## Ru(0001) (clean surface), pyridine adsorbed, 1.01 nm² supercell
rev-vdW-DF2//r²SCAN+rVV10 results
remark: this method missed its lab check on desorption
ΔE_ads for the molecularly adsorbed state (negative = stable): -2.39 eV